First-principles data

Formula	Space group	System	Method	Remark	Result
surface reaction SiH₃Cl_ad → SiH₂Cl_ad + H_ad on Si-terminated MoSi₂(112) (tetragonal phase) in the presence of 5.6 coadsorbed I per nm²	-	A = 1.24 nm²	r2SCAN+rVV10//rev-vdW-DF2	not checked against measurements; the surface itself rearranges; the layer rearranges into a higher form than its reference, and a lower one may exist; an adsorbed state may be short-lived; the search may have missed a lower arrangement of the layer	reaction energy relative to isolated adsorbed species, without coadsorbate interactions -0.07 eV
Al(CH3)ClI adsorbed on Al/Cu-terminated θ-CuAl2(101)	-	-	detailed balance with unit sticking on rev-vdW-DF2	this method missed its lab check on binding energies	log10 of the rate constant for desorption in s⁻¹ at 200 °C 1.3; log10 of the rate constant for desorption in s⁻¹ at 300 °C 4.0; log10 of the rate constant for desorption in s⁻¹ at 400 °C 5.9
HBr-adsorbed Cu₂O(111) (surface density 0.8 HBr nm⁻², no preadsorbed species)	-	reaction HBr(g) → HBr(surface, split or whole), cell area 1.24 nm²	r2SCAN+rVV10	not checked against measurements; a rebuilt layer, which a real surface needn't reach; its electronic state is in doubt	average reaction energy from zero to this coverage -2.51 eV
oxygen-assisted abstraction CH₃OH* + O* → CH₃O* + OH* on Ru(0001) precovered with 5.9 O per nm²	-	A = 1.02 nm²	RPBE//rev-vdW-DF2	not checked against measurements	reaction energy relative to isolated adsorbed species, without coadsorbate interactions 0.44 eV
silicon-I	-	S at a substitutional site next to Pt at a substitutional site (S_{Si}–Pt_{Si}), charge state -2, C1 symmetry	DFT-r2SCAN	-	mean S–Si distance over 2 neighbors of the defect S atom in a 64-site cell with one k-point 2.110 Å; total magnetic moment (spin contribution) 0 μ_B
surface reaction HCOOH_ads → CHOH_ads + O_ads on Mo(110) with 2.9 × 10¹⁴ cm⁻² of preadsorbed (CH₃)₃CN	-	A = 1.75 nm²	RPBE//rev-vdW-DF2	-	activation barrier for the back reaction starting from separately adsorbed products 1.79 eV
zinc blende AlN with Be on 12.5% of the cation sites and Sn on 12.5% of the cation sites	-	stress-free, one quasi-random Al36Be6Sn6N48 cell	DFT-PBEsol	not checked against measurements	a-axis lattice parameter 4.400 Å
wurtzite ZnO	P63mc	Te on O's site, net spin 0 μB at charge +6 and 1 μB at charge +5	HSE06 + one-dimensional multiphonon theory	the same atoms are lower as another defect; it has rearranged away from the named sites; one charge is never the lowest (negative U); an unsure charge correction; one vibration describes it poorly; from an extrapolated curve; other routes probably dominate; such values missed their lab check badly, and real capture can be far faster	direct NMP electron capture cross section, 300 K, charge state +6 2.5e-18 cm²; direct NMP electron capture cross section, 150 K, charge state +6 3.2e-21 cm²; direct NMP electron capture cross section, 450 K, charge state +6 2.4e-17 cm²; C_n (300 K, direct multiphonon capture, defect charge q = +6 before capture) 5.8e-11 cm³/s; thermal activation energy of σ_n near 300 K, electron capture at q = +6 0.18 eV
aqueous conversion of [Zr(C3H3O4)(OH)(H2O)4]²⁺ (pentagonal bipyramidal, singlet, ligand bound by 2 carboxyl O, protonated at carboxyl O) to [Zr(C3H3O4)(OH)(H2O)5]²⁺ (dodecahedral, singlet, ligand bound by 2 carboxyl O, protonated at carboxyl O)	-	balanced by liquid water; ligand, in any protonation state: malonate	r2SCAN-D4/SMD//B3LYP-D4 with no outer waters	not checked against measurements	standard free energy change ΔG° at 25 °C 2.1 kJ mol⁻¹
Pd on Ti's site in amorphous Ti35Al15N50	-	mean over sites	RPBE on r2SCAN geometries	not checked against measurements; a learned potential made the glass	substitution energy relative to bulk Pd and bulk Ti 2.64 eV
gas-phase protolysis Ti(CH3)2Cp2 + HCl → Ti(CH3)2CpCl + CpH	-	-	transition-state theory with Eckart tunneling on PBE0-D3(BJ)//ωB97X-D3(BJ)	the same calculation in ωB97M-V missed its lab check on rates; a lower saddle may exist	common logarithm of the high-pressure limiting rate coefficient in cm³ molecule⁻¹ s⁻¹ at 100 °C -31.1; common logarithm of the high-pressure limiting rate coefficient in cm³ molecule⁻¹ s⁻¹ at 200 °C -27.3; common logarithm of the high-pressure limiting rate coefficient in cm³ molecule⁻¹ s⁻¹ at 300 °C -24.8; common logarithm of the high-pressure limiting rate coefficient in cm³ molecule⁻¹ s⁻¹ at 400 °C -23.0
4H-SiC(0001), with one OH on each top Si atom	-	ordered monolayer of the aminosilane C15H35NSi (O-H* + R-SiMe2(NMe2) → O-SiMe2R* + HNMe2, R = undecyl)	r2SCAN+rVV10 on rev-vdW-DF2 geometries	not checked against measurements; on the hexagonally stacked one of this polytype's two terraces; a small difference, which magnifies errors	reaction energy ΔE_r per molecule inserted into the monolayer (from 2.04 to 2.44 molecules/nm², negative if downhill) -0.2 eV
bare monoclinic HfO2(001)	-	surface O atom (bonded to 2 Hf, and to C of the adsorbate; 0.1 Å above the adsorbate-free surface's top heavy atom; O-Hf 2.17 to 2.30 Å, O-adsorbate C 1.31 Å) beside reacted hexafluorobutadiene (split into C4F4 (on Hf and O) and 2 × F (on Hf)), coverage 0.95 per nm²	HSE06 ΔSCF on r2SCAN+rVV10 geometries	its lab check passed, but had no case like this; the surface is metastable, as it has a lower form; other products may be lower	O 1s BE (vs. E_vac of the adsorbate-free surface, one-point calibration to experiment) 538.07 eV; ΔBE(O 1s) vs. the substrate peak 2.03 eV
clean GaP(110) surface	-	etch step *PH + HF(g) → F (on 1 Ga) + *PH-H (HF splitting its H-F bond; once the site has reacted with 1 HF), cell area 1.25 nm²	r2SCAN+rVV10	not checked against measurements; other bonds change too	E(lowest product found) − E(separated reactants) for the same dissociation (product bonding may differ from the equation) -0.73 eV
amorphous InGaZnO_x (In/Ga/Zn molar ratio 1/4/1)	-	Ga atom (bonded to 4 O; 3.02 Å from the defect) at interstitial H (charge +1; as a hydroxyl; nearest metals Ga at 2.3 Å, Zn at 2.4 Å, Zn at 2.4 Å, Ga at 2.7 Å and Ga at 3.0 Å)	DFT-r2SCAN	such values missed their lab check; a learned potential made the glass	⁷¹Ga quadrupole coupling C_Q (eQV_zz/h) -19.3 MHz; quadrupole asymmetry parameter η 0.53
non-crystalline In-Ga oxide of metal composition In:Ga = 1:2	-	O atom (bonded to 2 In and 1 Ga; 3.13 Å from the defect) at interstitial H (charge -1; as H on metal; nearest metals In at 1.9 Å, In at 2.0 Å, Ga at 3.2 Å, Ga at 3.2 Å and In at 3.5 Å)	DFT-r2SCAN	not checked against measurements; a learned potential made the glass; usually not the lowest form at this charge; includes a lasting rearrangement of the glass; without the cell's charged background, about 0.2 eV higher per unit of positive charge; with the core hole its sign may differ	O 1s binding energy shift in the initial-state approximation, relative to the O mean in the pristine film -0.01 eV; initial-state contribution to the O 1s binding energy shift, referenced to the same atom with no defect present 0.04 eV
(2×1)-reconstructed Si₀.₅Ge₀.₅(100) surface with each dimer atom terminated by one hydrogen atom	-	etch step (*Ge)(*Si)SiF2 + HF(g) + H2O(g) → (*Ge)SiF3 + *SiH + H2O(g) (HF breaking the Si-Si back bond, with H2O as the proton's relay; once the site has reacted with 1 HF), at the Si (initially F 1.60/1.61 Å, Si 2.35 Å, Ge 2.39 Å) where the 2.35 Å bond breaks, 1.22 nm² cell area	r2SCAN+rVV10	one random arrangement of the alloy	vibrational zero-point correction to ΔE‡ with respect to the pre-reaction adsorption complex -0.05 eV; ZPE correction to the transition-state energy relative to the separated reactants 0.10 eV; zero-point correction ΔE_ZPE to the adsorption energy of the co-adsorbed reactant pair 0.15 eV; ZPE(separated products) − ZPE(separated reactants) 0.04 eV
cubic diamond (carbon)	-	S at a substitutional site next to Mg at a substitutional site (S_{C}–Mg_{C}), charge -1, spin 1/2, about Cs symmetry, nucleus: C with 3 C at 1.52 to 1.54 Å and 1 S at 1.71 Å, 1.71 Å from the atom with the most spin, mean of 2 alike	PBEsol on HSE06 geometries	this charge is never the stable one; probably depends on the cell's size	isotropic ¹³C hyperfine coupling constant 28.1 MHz; axial component b of the carbon-13 hyperfine tensor (A∥ = a + 2b) 0.76 MHz; net unpaired spin inside the atomic Voronoi polyhedron 0.017 electrons
cubic ruthenium aluminide (RuAl)	#221	Al-site Ca (Ca_{Al})	PBEsol on r2SCAN geometries	not checked against measurements	heat of solution of calcium (references: bulk Ca and bulk Al) 3.51 eV
(101)-oriented alpha-cristobalite SiO₂ with 4.9 Q3 Si-OH surface sites per nm²	-	band of the Si-O stretch of O bonded to Hf and Si (mixed with the Hf-O stretch of O bonded to Hf and Si; one mode per cell) at the reacting site after the step O-HfCl3* + O → O-HfOCl2* + Cl (earlier: HfCl4 binds at O-H and loses Cl as HCl), simulation cell of 1.6 nm²	rev-vdW-DF2	the product may have lower forms	average length of the stretching bonds 1.634 Å
amorphous InGaZnO_x (In/Ga/Zn molar ratio 2/3/1)	-	O atom (neighbours Ga at 1.87 Å (which has 4 O), Ga at 1.88 Å (4 O), In at 2.09 Å (4 O); 3.1 Å from the defect) at an O vacancy holding one H (charge +1; as H on metal; the missing O was bonded to 2 In and 2 Ga; nearest metals Ga at 1.9 Å, Ga at 2.4 Å, In at 2.4 Å, In at 2.8 Å and In at 3.4 Å)	LAK ΔSCF on r2SCAN geometries	not checked against measurements; a learned potential made the glass; without the cell's charged background, about 0.2 eV higher per unit of positive charge	XPS chemical shift ΔE_b of the O 1s level relative to its mean in the defect-free film 0.47 eV
amorphous InGaZnO_x (In/Ga/Zn molar ratio 3/2/1)	-	O atom (bonded to 2 In and 2 Zn; 3.52 Å from the defect) at an O vacancy (charge 0; the missing O was bonded to 1 In, 2 Ga and 1 Zn; nearest metals Ga at 1.8 Å, In at 1.8 Å, Zn at 2.5 Å, Ga at 2.5 Å and Ga at 3.5 Å)	DFT-r2SCAN	not checked against measurements; a learned potential made the glass; with the core hole its sign may differ	O 1s binding energy shift in the initial-state approximation, relative to the O mean in the pristine film -0.35 eV; initial-state contribution to the O 1s binding energy shift, referenced to the same atom with no defect present 0.08 eV
tetragonal AlInP₂	#115	P-site C (C_{P}), under the most favourable growth conditions for the dopant, Δμ_C = 0 eV and Δμ_P = -0.76 eV relative to the elemental phases	r2SCAN with HSE06 band edges + a hydrogenic model with r2SCAN's band mass	not checked against measurements	defect formation energy at the valence band maximum (q = 0) 2.78 eV
S-covered W(110) at a coverage of 14.2 S atoms/nm², starting from the clean surface	-	cell area 0.85 nm²	r2SCAN+rVV10	a rebuilt layer, which a real surface needn't reach	mean Bader charge before modification of surface W bonded to 2 S of the added atoms -0.07 e; average Bader charge on surface W atoms with 2 added S, after surface modification 0.48 e; pre-modification average W–W back-bond distance (bonds that remain unbroken) at surface W sites that bind 2 added S 2.717 Å; average length of the unbroken W–W back bonds after surface modification, for surface W atoms with 2 added S attached 2.732 Å